Computed values

HSE06@PBE gives SiWO5 (Pm) (+1.5% biaxial strain in the (001) plane, other dimensions held) a computed electronic band gap of 4.21 eV.

MACE-MPA-0 (machine-learned potential) predicts that rhombohedral CdCeRu$_{2}$O$_{6}$ (R32, no. 155) (under 2 GPa) has a V/N of 11.7 Å³/atom.

DFT-PBEsol predicts that Ba3ZrTi2O9 (Amm2) (+2% biaxial strain in the (001) plane, other dimensions held) (remark: doubtful) has a hole effective mass (harmonic mean over directions) of 1.425 m₀.

DFT-PBE predicts that a sheet of zirconium(IV) telluride (uniaxial strain of +0.5% parallel to the shortest primitive vector) (remark: without LO-TO splitting) has a highest Γ-point phonon frequency of 209 cm-1.

r²SCAN+rVV10 gives tetragonal Cd$_{2}$HfZrO$_{6}$ (P4/mmm, no. 123) (remark: doubtful) an average DOS within approximately ±0.2 eV of the Fermi level of 0.037 states/eV per atom.

DFT-PBE gives Cu2GaAlO4 (P-3m1) a computed lowest direct band-gap energy E$_{dir}$ of 2.228 eV.

DFT-PBE gives monoclinic K$_{2}$Ge$_{2}$Se$_{5}$ (P2$_{1}$/m, no. 11) ([001]–[010] shear strain: +2.25%) a m$_{e}$* of 0.37 m₀.

PET-OMat-S (machine-learned potential) gives orthorhombic Pd$_{2}$FeCo (Pmm2, no. 25) a V/N of 13.6 Å³/atom.